First-principles data

With PET-OMAD-S (machine-learned potential), we obtain for the HfLiGa(11-20) surface (space group P-6m2) (6.6 Å film) a surface energy of 1.35 J/m2. With PBEsol, we obtain for the (11-20) surface of Ga2AsSb (space group P3m1) (10.6 Å film) (remark: doubtful: it includes the strain energy of another functional's geometry) a surface energy of 0.48 J/m2. Calculations on the (110) surface of SnGeO4 (space group I41md) (9.4 Å film) with rigid-ion Morse (force field) yield a surface energy of 1.96 J/m2. With EAM (force field), we obtain for the (010) surface of WMo3 (space group Immm) (4.4 Å film) a surface energy of 2.27 J/m2. Calculations on the CdSnPAs(11-20) surface (space group R3m) (8.5 Å film) with PBEsol yield a surface energy of 0.43 J/m2. With PET-OMat-S (machine-learned potential), we obtain for the CoPd(11-20) surface (space group P-6m2) (5.3 Å film) a surface energy of 1.70 J/m2. With PBE, we obtain for the (110) surface of Ta2MoCo (space group Fm-3m) (6.7 Å film) a surface energy of 2.55 J/m2. Calculations on the Mg6SiGe2(001) surface (space group Immm) (6.7 Å film) with r²SCAN (remark: doubtful: it includes the strain energy of another functional's geometry) yield a surface energy of 0.96 J/m2. Calculations on the Cs3BrI2(110) surface (space group P4/mmm) (12.5 Å film) with PBEsol yield a surface energy of 0.13 J/m2. Calculations on the zinc-blende GaP(110) surface (space group F-43m) (13.6 Å film) with rSCAN (remark: doubtful: it includes the strain energy of another functional's geometry) yield a surface energy of 0.91 J/m2. Experimentally, the (110) surface of GaP (F-43m) has a surface energy of 0.94 J/m² ((110) face, fracture energy, fracture experiments). Calculations on the hcp Ru(0001) surface (space group P6_3/mmc) (6.4 Å film) with RPBE yield a surface energy of 2.33 J/m2. Calculations on the KSnAs(10-10) surface (space group P6_3mc) (14.2 Å film) with r²SCAN yield a surface energy of 0.65 J/m2. Calculations on the ScZnInO4(11-20) surface (space group R3m) (6.8 Å film) with PBEsol yield a surface energy of 1.10 J/m2. With r²SCAN, we obtain for the Cd3Se2Te(10-10) surface (space group P6_3mc) (7.6 Å film) a surface energy of 0.26 J/m2. Calculations on the WMo2C3(010) surface (space group Cm) (8.7 Å film) with r²SCAN yield a surface energy of 3.68 J/m2. Calculations on the Al2PAs(11-20) surface (space group P3m1) (6.0 Å film) with MACE-MPA-0 (machine-learned potential) yield a surface energy of 0.66 J/m2. With PBE, we obtain for the (100) surface of CoNiSi2 (space group Pmn21) (4.7 Å film) a surface energy of 1.94 J/m2. With MACE-MPA-0 (machine-learned potential), we obtain for the NbVCO(11-20) surface (space group R3m) (7.6 Å film) a surface energy of 1.57 J/m2. With r2SCAN+rVV10, we obtain for the In2GaAl2As5(11-20) surface (space group R3m) (8.3 Å film) (remark: doubtful: it includes the strain energy of another functional's geometry) a surface energy of 0.76 J/m2. With PET-MAD-S 1.6 (machine-learned potential), we obtain for the (100) surface of HfTiGe2Si2 (space group C2) (4.4 Å film) a surface energy of 1.30 J/m2. Calculations on the (100) surface of Ag2PdO2 (space group Immm) (10.7 Å film) with PBE yield a surface energy of 1.08 J/m2. With PBE, we obtain for the Na3AsS4(001) surface (space group P-42_1c) (7.2 Å film) a surface energy of 0.22 J/m2. With r²SCAN, we obtain for the Al2CS(11-20) surface (space group P3m1) (6.9 Å film) (remark: doubtful: it includes the strain energy of another functional's geometry) a surface energy of 1.22 J/m2. Calculations on the Sc2SnO5(001) surface (space group Cmcm) (10.4 Å film) with rigid-ion Morse (force field) yield a surface energy of 1.38 J/m2.